amorphous InGaZnO4, O atom (bonded to 1 In, 2 Ga and 1 Zn; 3.62 Å from the defect) at interstitial H (charge +1; as a hydroxyl; nearest metals Ga at 2.3 Å, Zn at 2.6 Å, In at 2.8 Å, In at 2.9 Å and In at 3.0 Å) | r²SCAN (remark: not checked against measurements; a learned potential made the glass; includes a lasting rearrangement of the glass; without the cell's charged background, about 0.2 eV higher per unit of positive charge; with the core hole its sign may differ) | initial-state O 1s binding-energy shift (relative to its element's mean in the defect-free film): 0.82 eV | initial-state O 1s binding-energy shift (relative to the same atom without the defect): 0.37 eV
non-crystalline In–Ga–Zn oxide with [In]:[Ga]:[Zn] = 2:3:1, O atom (bonded to 3 In; 3.58 Å from the defect) at interstitial H (charge -1; as a hydroxyl; nearest metals Ga at 2.4 Å, In at 2.6 Å, Ga at 2.6 Å, In at 3.0 Å and Zn at 3.1 Å) | r²SCAN (remark: not checked against measurements; a learned potential made the glass; metals trap two of the electrons, and in HSE06 such forms are almost never as stable as charge +1; without the cell's charged background, about 0.2 eV higher per unit of positive charge; with the core hole its sign may differ) | initial-state O 1s binding-energy shift (relative to its element's mean in the defect-free film): -0.38 eV | initial-state O 1s binding-energy shift (relative to the same atom without the defect): -0.30 eV